Simulation summary

freestanding (110)-oriented tetragonal ZrO₂ (P42/nmc) thin film with a thickness of 6 cation layers, top and bottom surfaces each with 2 HF added per 26 Å², Miller indices of the 3.6 × 3.6 × 5.2 Å cell / r2SCAN on r2SCAN+rVV10 geometries (remark: not checked against measurements; sensitive to the arrangement of H) / absolute value of the vacuum-level discontinuity across the film 0.00 eV